* Cu2 Mo1 O4 (space group C2/c, no. 15), temperature: 300: derived from AMSET without the carriers' screening of phonons (r²SCAN's bands fitted to HSE06's, with spin-orbit coupling), and from the phonons' Boltzmann equation (r²SCAN+U) peak n-type ZT at 900 K with the lattice thermal conductivity scaled from 300 K 0.44
* Pr1 Pt4 Sc1 (space group F-43m, no. 216): DFT-r2SCAN maximum phonon frequency ω_max at the Gamma point (no NAC) 228 cm-1, lowest optical phonon frequency -20 cm-1
* scheelite-type CsReO4: PBE0 (remark: without LO-TO splitting) highest optical phonon frequency at Γ 1031 cm-1
* Al6 Sc1 Y1 (space group P4/mmm, no. 123): isotropic Eliashberg theory in r²SCAN Tc (iso. Eliashberg, r2SCAN) 0.0 K
* CdTe2 (space group Pa-3), temperature: 300: r²SCAN+rVV10 κL along c at 300 K (r2SCAN-BTE) 0.79 W/(m K)
* S2 Sc3 Si1 (space group Immm, no. 71): DFT-r2SCAN B0 94 GPa
* Ge1 Mg8 Na12 Te12 (space group Im-3, no. 204): DFT-r2SCAN shear modulus μ 12 GPa, Young's modulus (Y) 30 GPa
* Cd1 Hg2 S1 Te2 (space group Cmc21, no. 36): DFT-r2SCAN EPC constant λ at a p-type doping level of 0.1 holes/atom (r2SCAN) 0.46, logarithmic average phonon frequency ω_log at 0.1 holes per atom in r2SCAN 4.7 meV, r2SCAN superconducting transition temperature from anisotropic theory with 0.1 holes per atom 0.3 K, superconducting critical temperature Tc at a hole concentration of 0.1 per atom in r2SCAN 0.3 K
* Cs2ZnO2 (space group Ibam), temperature: 900, bands: hse06, carriers: electrons, doping: 19: strained cells' stresses (r²SCAN) longitudinal modulus used as AMSET input 38 GPa
* B4 Os1 Ru1 (space group P-6m2, no. 187): DFT-r2SCAN total magnetic moment per atom 0.00 μ_B/atom
* Al2 Be1 O6 Ti1 (space group Pnma, no. 62): r²SCAN+U shear modulus μ 140 GPa, Young's modulus (Y) 350 GPa
* Er2 Mo2 O7 (space group P21, no. 4): r²SCAN+U (remark: 4f moments left out; the magnetic order is undecided) total magnetic moment per atom 0.36 μ_B/atom
* Ba1 Ga1 N5 P2 (space group P212121, no. 19): r²SCAN+rVV10 atomic volume 12.7 Å³ per atom
* Cu1 Gd1 O2 (space group P63/mmc, no. 194): DFT-r2SCAN largest atom-resolved magnetic moment 6.86 Bohr magnetons, μ0M 0.00 T, energetic preference for ferromagnetism over the lowest-lying alternative ordering -4 meV per magnetic atom
* Ba3 Mo1 N4 (space group Pbca, no. 61), temperature: 300: Boltzmann equation in PET-MAD, on a structure that the potential relaxed and DFT didn't wave-like tunneling fraction of κL at 300 K from the Boltzmann transport equation with a machine learning potential 24.25 %, MLIP-BTE ratio of four-phonon to total scattering for heat-conducting modes at T = 300 K 6.5 %, phonon MFP at 50% of cumulative κL at 300 K from the Boltzmann transport equation with an MLIP 22.2 nm, lattice thermal conductivity along the a axis at 300 K from the Boltzmann transport equation with a machine learning interatomic potential 0.76 W/(m K), b-axis lattice thermal conductivity at 300 K (machine-learned interatomic potential, phonon BTE) 1.14 W/(m K), κL along c at 300 K (MLIP-BTE) 1.34 W/(m K)
* Bi1 Fe2 Gd1 O6 (space group Pmn21, no. 31): DFT-r2SCAN formation energy from the elements -2.10 eV atom⁻¹
* LuNiZnSi2 (space group I-4m2): phonons alone in r²SCAN, at 300 K electron MFP at 300 K 18.6 nm
* Bi2 Ge2 Mg7 (space group R-3m, no. 166): Boltzmann equation in r²SCAN coherence fraction κC/(κP + κC) at 300 K from r2SCAN BTE calculations 13.47 %, highest-to-lowest directional ratio of lattice thermal conductivity κl at 300 K obtained by solving the BTE with r2SCAN force constants 1.87, 300 K lattice thermal conductivity (LTC) in the lowest-κ direction from r2SCAN Boltzmann transport calculations 1.14 W/(m K), average frequency-normalised phonon linewidth at 300 K (Boltzmann transport, r2SCAN) 3.39 %, avg. lattice thermal conductivity (LTC) at 300 K with the r2SCAN meta-GGA 1.8 W/(m K)
* K2 O6 Sb1 Ta1 (space group R3, no. 146): DFT-r2SCAN high-frequency dielectric constant ε∞ (r2SCAN) 3.26
* B2 O8 Po2 Sr1 (space group R-3m, no. 166): DFT-r2SCAN optical dielectric constant 5.31
* wurtzite BN: DD-RSH-CAM calculated DD-RSH-CAM Eg(min. direct) − Eg(fundamental) 3.53 eV
* Cl1 P3 Pt3 S3 (space group Cc, no. 9): DFT-r2SCAN total magnetic moment per atom 0.00 μ_B/atom
* Li7MgCu4Ge3Si (space group R3m): r²SCAN+rVV10 reflectivity difference ΔR between polarisations at λ = 633 nm 3 points, CIELAB a* − b* 59
* Ag2 Ge1 Te4 Zn1 (space group I-4, no. 82), temperature: 900, bands: hse06, carriers: holes, doping: 19: strained cells' stresses (r²SCAN+rVV10) longitudinal modulus used as AMSET input 71 GPa